Calculated properties

Ga,V-codoped polar orthorhombic ZrO₂ (Pca2₁) with 9.38% Ga and 9.38% V on the cation sites (stress-free, one quasi-random Zr26Ga3V3O64 cell) was studied in PBEsol (remark: not checked against measurements), where its Hill bulk modulus equals 167 GPa and its Hill shear modulus equals 69 GPa.
Within r²SCAN+rVV10, monoclinic HfO₂:Se (P21/c, Se on 6.25% of anion sites) (stress-free, Hf32O60Se4 cell) (remark: not checked against measurements) is found to have a Hill bulk modulus of 167 GPa and a Hill shear modulus of 84 GPa.
polar orthorhombic Hf₀.₇₅Zr₀.₂₅O₂ (space group 29) with a cation-site Ge fraction of 3.12% (stress-free, one quasi-random Hf23Zr8GeO64 cell) was studied in LDA (remark: not checked against measurements), where its Hill bulk modulus equals 226 GPa and its Hill shear modulus equals 113 GPa.
Within r²SCAN+rVV10, monoclinic (P21/c) ZrO2 with Sc on 12.5% of the cation sites and Mo on 6.25% of the cation sites (stress-free, one quasi-random Zr26Sc4Mo2O64 cell) (remark: not checked against measurements) is found to have a Hill bulk modulus of 157 GPa and a Hill shear modulus of 89 GPa.
Sr,Nb-codoped polar orthorhombic HfO₂ (Pca2₁) with 6.25% Sr and 12.5% Nb on the cation sites (stress-free, one quasi-random Hf26Nb4Sr2O64 cell) was studied in PBEsol (remark: not checked against measurements), where its Hill bulk modulus equals 197 GPa and its Hill shear modulus equals 96 GPa.
La,V-codoped polar orthorhombic ZrO₂ (Pca2₁) with 3.12% La and 3.12% V on the cation sites (stress-free, one quasi-random Zr30LaVO64 cell) was studied in PBEsol (remark: not checked against measurements), where its Hill bulk modulus equals 183 GPa and its Hill shear modulus equals 90 GPa.
Within r²SCAN+rVV10, cation–anion co-doped tetragonal ZrO₂ (P42/nmc) with La on 6.25% of cation sites and Cl on 3.12% of anion sites (stress-free, one quasi-random Zr30La2O62Cl2 cell) (remark: not checked against measurements; the tetragonal cell is distorted, and is tetragonal only on average) is found to have a Hill bulk modulus of 184 GPa and a Hill shear modulus of 67 GPa.
yttrium and silicon co-doped monoclinic ZrO₂ (P21/c) on 12.5% and 6.25% of cation sites respectively, with 3.12% of O sites vacant for charge compensation (stress-free, one quasi-random Zr26Y4Si2O62 cell) was studied in r²SCAN+rVV10 (remark: not checked against measurements; the monoclinic phase is strongly distorted), where its Hill bulk modulus equals 143 GPa and its Hill shear modulus equals 67 GPa.
(Y, V)-codoped t-HfO₂ (P42/nmc) with dopants on 6.25% and 6.25% of cation sites, respectively (stress-free, one quasi-random Hf28Y2V2O64 cell) was studied in r²SCAN+rVV10 (remark: not checked against measurements; the tetragonal cell is distorted, and is tetragonal only on average), where its Hill bulk modulus equals 205 GPa and its Hill shear modulus equals 52 GPa.
Ge,Ce-codoped polar orthorhombic ZrO₂ (Pca2₁) with 3.12% Ge and 3.12% Ce on the cation sites (stress-free, one quasi-random Zr30GeCeO64 cell) was studied in r²SCAN (remark: not checked against measurements), where its Hill bulk modulus equals 195 GPa and its Hill shear modulus equals 97 GPa.
Ca,W-codoped polar orthorhombic HfO₂ (Pca2₁) with 3.12% Ca and 3.12% W on the cation sites (stress-free, one quasi-random Hf30CaWO64 cell) was studied in LDA (remark: not checked against measurements), where its Hill bulk modulus equals 228 GPa and its Hill shear modulus equals 115 GPa.
Within r²SCAN, aluminum-doped Hf₀.₂₅Zr₀.₇₅O₂ in the polar Pca2_1 phase, Al on 6.25% of cation sites with compensating V_O on 1.56% of O sites (stress-free, one quasi-random Zr23Hf7Al2O63 cell) (remark: not checked against measurements) is found to have a Hill bulk modulus of 194 GPa and a Hill shear modulus of 86 GPa.
Within r²SCAN, Sr,Nb-codoped polar orthorhombic ZrO₂ (Pca2₁) with 6.25% Sr and 12.5% Nb on the cation sites (stress-free, one quasi-random Zr26Nb4Sr2O64 cell) (remark: not checked against measurements) is found to have a Hill bulk modulus of 172 GPa and a Hill shear modulus of 87 GPa.
Ca,Nb-codoped polar orthorhombic ZrO₂ (Pca2₁) with 6.25% Ca and 12.5% Nb on the cation sites (stress-free, one quasi-random Zr26Nb4Ca2O64 cell) was studied in r²SCAN+rVV10 (remark: not checked against measurements), where its Hill bulk modulus equals 197 GPa and its Hill shear modulus equals 98 GPa.
Within r²SCAN+rVV10, (Y, W)-codoped t-ZrO₂ (P42/nmc) with dopants on 6.25% and 3.12% of cation sites, respectively (stress-free, one quasi-random Zr29Y2WO64 cell) (remark: not checked against measurements) is found to have a Hill bulk modulus of 185 GPa and a Hill shear modulus of 66 GPa.
Within LDA, Sc,P-codoped polar orthorhombic HfO₂ (Pca2₁) with 3.12% Sc and 3.12% P on the cation sites (stress-free, one quasi-random Hf30ScPO64 cell) (remark: not checked against measurements) is found to have a Hill bulk modulus of 220 GPa and a Hill shear modulus of 108 GPa.
polar orthorhombic (Pca21) Hf0.5Zr0.5O2 with Ga on 3.12% of the cation sites and F on 1.56% of the anion sites (stress-free, one quasi-random Zr16Hf15GaO63F cell) was studied in LDA (remark: not checked against measurements), where its Hill bulk modulus equals 224 GPa and its Hill shear modulus equals 110 GPa.